Computed values

BiSbTe3 in P2/m, No. 10 by r2SCAN + SOC (remark: The undoped crystal's own electrons and holes change the coefficient by 10 μV/K or more up to 10¹⁹ per cm³ at 300 K, up to 10²⁰ at 600 K and up to 10²⁰ at 900 K, and the second set's often at heavier doping and lower temperature too. Those values hang on the gap, and on giving electrons and holes the same relaxation time. r2SCAN usually makes a gap too narrow. HSE06 gives these bands a gap of 0.12 eV) => undoped conductivity over relaxation time (300 K) 0.48 ×10¹⁸ per Ω m s, undoped conductivity over relaxation time (600 K) 3.3 ×10¹⁸ per Ω m s, undoped conductivity over relaxation time (900 K) 7.3 ×10¹⁸ per Ω m s